At the r2SCAN meta-GGA level, S diffusion along the Σ17 (410)[001] symmetric tilt grain boundary in fcc Cu (remark: this method missed its lab check) shows a segregation energy relative to the most stable site in bulk Cu (negative = favourable) of -1.04 eV.